We ran DFT-LDA on Hf$_{4}$MnFe$_{3}$ in P4/mmm (at 8 GPa) and found that its net magnetic moment μ is 0.00 μB per atom.
We ran r2SCAN meta-GGA on PtCo4Ni3 in Pmm2 and found that its net magnetic moment μ is 1.27 μB per atom.
We ran HSE06 hybrid DFT on HfZr$_{3}$Co$_{4}$Pt$_{4}$In$_{4}$ in P-43m (spins up-up-down-down) and found that its net magnetic moment μ is 0.00 μB per atom.
We ran r2SCAN meta-GGA on VFe2C in Pna21 (-2.25% uniaxial strain along [100]) (remark: doubtful) and found that its net magnetic moment μ is 0.83 μB per atom.
When distrontium iridium tetroxide (Sr$_{2}$IrO$_{4}$) in P4/mmm (-2% biaxial strain in the (100) plane) is calculated with HSE06 hybrid DFT, the net magnetic moment μ is 0.00 μB per atom. In experiments on unstrained Sr2IrO4 (K2NiF4 type), the saturation moment per atom is 0.02 μB (in a saturating field, weak ferromagnetism of canted antiferromagnet, isothermal magnetisation).
We ran GGA-PBEsol on Fe$_{6}$BSi$_{2}$ in P-62m and found that its net magnetic moment μ is 1.33 μB per atom.
When Co$_{2}$Ni$_{2}$Cu$_{3}$ in Imm2 (at 16 GPa) is calculated with HISS, the net magnetic moment μ is 0.77 μB per atom.
We ran DFT-LDA on Ag$_{2}$CoSnS$_{4}$ in I-4 and found that its net magnetic moment μ is 0.00 μB per atom.
We ran DFT-LDA on FeNbO3 in R-3c and found that its net magnetic moment μ is 0.61 μB per atom.
We ran BLYP on Mn$_{3}$Pt in Pm-3n (spins 120° order) and found that its net magnetic moment μ is 0.00 μB per atom.
When Ti$_{2}$ZrMoS$_{8}$ in P2/m (-0.75% uniaxial strain along [100]) is calculated with HSE06 hybrid DFT, the net magnetic moment μ is 0.17 μB per atom.
When WIrCoCu in F-43m is calculated with MGGAC (remark: doubtful), the net magnetic moment μ is 0.29 μB per atom.
We ran PBEsol+SOC on DyCuPb in F-43m and found that its net magnetic moment μ is 1.57 μB per atom.
When FePd$_{5}$Sb in P4/mmm is calculated with HSEsol, the net magnetic moment μ is 0.00 μB per atom.
When Ba$_{4}$NiAgO$_{8}$ in Cmmm (-1% uniaxial strain along [100]) is calculated with r2SCAN meta-GGA, the net magnetic moment μ is 0.05 μB per atom.
We ran r2SCAN meta-GGA on Y$_{3}$CoInS$_{7}$ in P6$_{3}$ and found that its net magnetic moment μ is 0.17 μB per atom.